Pd4AuBi intermetallic (P4/mmm)
functional: r2SCAN
volume: 17 Å³/atom